formula  system  method  remark  O 1s XPS binding energy shift (initial-state approximation) referenced to the mean of all O sites in the defect-free film [eV]  defect-induced initial-state shift in the O 1s binding energy of the same atom [eV]
a-In-Ga-O (cation ratio In:Ga = 3:1)  O atom (bonded to 3 In; to 4 In without the defect; 3.36 Å from the defect) at interstitial H (charge +1; as a hydroxyl; nearest metals In at 2.5 Å, In at 2.7 Å, In at 2.7 Å, Ga at 2.8 Å and Ga at 2.9 Å)  r2SCAN meta-GGA  not checked against measurements; a learned potential made the glass; includes a lasting rearrangement of the glass; without the cell's charged background, about 0.2 eV higher per unit of positive charge; with the core hole its sign may differ  0.27  -0.25
amorphous InGaZnO4 (cooled at 270 K/ps)  O atom (bonded to 2 In and 1 Ga; 2.60 Å from the defect) at an O vacancy holding one H (charge -1; as H on metal; the missing O was bonded to 2 In and 2 Ga; nearest metals Ga at 1.8 Å, Ga at 2.3 Å, In at 2.5 Å, Zn at 3.4 Å and In at 3.5 Å)  r2SCAN meta-GGA  not checked against measurements; a learned potential made the glass; the structure isn't a minimum in HSE06; it may ionize in a larger cell; metals trap two of the electrons, and in HSE06 such forms are almost never as stable as charge +1; includes a lasting rearrangement of the glass; without the cell's charged background, about 0.2 eV higher per unit of positive charge; with the core hole its sign may differ  -0.50  -0.14
amorphous In-Ga oxide (In:Ga = 1:5)  O atom (bonded to 1 In and 2 Ga; to 1 In and 3 Ga without the defect; 2.78 Å from the defect) at an O vacancy (charge 0; the missing O was bonded to 2 In and 2 Ga; nearest metals In at 2.0 Å, In at 2.0 Å, Ga at 2.1 Å, Ga at 2.5 Å and Ga at 3.1 Å)  r2SCAN meta-GGA  not checked against measurements; a learned potential made the glass; with the core hole its sign may differ  -0.04  -0.20